{"formula": "Ta₂NbIr₃Ga₃", "sg": "Ama2", "xc": "DFT (LDA)", "remark": "doubtful: it includes the strain energy of another functional's geometry", "formation enthalpy [eV per atom]": -0.57}
{"formula": "SnMo₂Se₈", "sg": "P-3m1", "xc": "DFT (LDA)", "remark": "doubtful: it includes the strain energy of another functional's geometry", "formation enthalpy [eV per atom]": 0.08}